Calculated properties

We ran MS-B86bl on monoclinic NbCuTe$_{2}$ (001) [P2$_{1}$/m, monoclinic] (thickness t = 20.6 Å) and found that its WF is 4.00 eV. When a (110) film of MgAgBi (about 12 Å thick, with Au for the outermost Ag) is calculated with BEEF-vdW, the WF is 4.26 eV. We ran DFT-HSE06 on the (110) surface of LaUAs2 [P4/mmm] (8.8 Å film) and found that its WF is 3.60 eV. We ran DFT-PBEsol on a (10-10) film of Hf2Ni4ZnGa (about 10 Å thick, with Pt for the outermost Ni) and found that its WF is 4.29 eV. When the (110) surface of VRuRhZn [F-43m] (8.4 Å film) is calculated with HISS+SOC, the WF is 4.56 eV. When tetragonal ScRh$_{2}$Si (100) [I4/mmm, tetragonal] (thickness t = 8.2 Å) is calculated with DFT-PBEsol, the WF is 3.96 eV. We ran r2SCAN+D3(BJ)-ATM on orthorhombic ZrPdGe (001) [Pnma, orthorhombic] (thickness t = 11.5 Å) and found that its WF is 3.56 eV. We ran DFT-PBEsol on the (100) surface of SrGaN [P4/nmm] (13.2 Å film) and found that its WF is 2.84 eV. We ran DFT-HSE06 on Cu3Au-type TaIr$_{3}$ (311) (thickness t = 5.9 Å) and found that its WF is 4.57 eV. When the (110) surface of Ti4IrAu [P4/mmm] (8.6 Å film) is calculated with r2SCAN+SOC, the WF is 4.07 eV. When tetragonal YZnRhGe$_{2}$ (100) [I$\bar{4}$m2, tetragonal] (thickness t = 8.0 Å) is calculated with DFT (LDA), the WF is 3.98 eV. We ran r2SCAN+D3(BJ)-ATM on the (001) surface of Au5Zn2 [C2/c] (11.0 Å film) and found that its WF is 4.73 eV. We ran vdW-DF3-opt2 on hexagonal Nb$_{2}$Ni$_{3}$Si (10$\bar{1}$0) [P6$_{3}$/mmc, hexagonal] (thickness t = 4.2 Å) and found that its WF is 4.36 eV. We ran DFT-HSE06 on monoclinic W$_{6}$Ag (001) [C2/m, monoclinic] (thickness t = 10.5 Å) and found that its WF is 4.10 eV. We ran DFT-PBEsol on monoclinic CrRu$_{2}$ (100) [C2/m, monoclinic] (thickness t = 4.6 Å) and found that its WF is 4.49 eV. When tetragonal SrRh$_{2}$SiAs (100) [I4mm, tetragonal] (thickness t = 6.2 Å) is calculated with MS-B86bl, the WF is 3.70 eV. When the (110) surface of VPt4Pd2 [C2/m] (3.5 Å film) is calculated with optPBE-vdW, the WF is 5.16 eV. We ran DFT-HSE06 on monoclinic TiPd$_{2}$Au$_{4}$ (100) [C2/m, monoclinic] (thickness t = 13.5 Å) and found that its WF is 4.68 eV. When the (10-10) surface of Ca2Cu3Ga [P63/mmc] (4.6 Å film) is calculated with r2SCAN+D3(BJ), the WF is 2.65 eV. We ran DFT-HSE06 on tetragonal Pd$_{2}$AgCu$_{3}$ (101) [P4/mmm, tetragonal] (thickness t = 8.5 Å) and found that its WF is 4.35 eV. We ran DFT-HSE06 on tetragonal CaYRh$_{2}$ (110) [P4/mmm, tetragonal] (thickness t = 9.5 Å) and found that its WF is 3.20 eV. When the (010) surface of Ba6PdAg5 [Cmmm] (16.7 Å film) is calculated with r2SCAN+D3(BJ)-ATM, the WF is 2.29 eV. When tetragonal YTi$_{2}$Co$_{3}$ (110) [P4/mmm, tetragonal] (thickness t = 8.4 Å) is calculated with DFT-r2SCAN, the WF is 3.69 eV. We ran SOGGA on a film with its surfaces parallel to the (0001) planes of Mg$_{2}$Sc$_{3}$Pd$_{4}$ (~9 Å thick, indexed on the ordered crystal's axes, outermost Sc replaced by Zr) and found that its WF is 2.73 eV.